First-principles data

crystal & space group & case & functional & remark & result \\
\hline
CaZn3O4 & Amm2 & -1% biaxial strain in the (010) plane & DFT-r2SCAN & doubtful & hole effective mass mh* harmonically averaged over directions 0.844 mₑ \\
Ta3WC4 & R-3m & - & DFT-r2SCAN & doubtful: it includes the strain energy of another functional's geometry & E_form -0.47 eV/atom \\
Pb3ZrSn2O9 & Cmmm & - & DFT (LDA) & - & calculated energy gap 2.55 eV \\
RuSi2 & P6/mmm & - & DFT-PBEsol & - & calculated energy gap 0.00 eV \\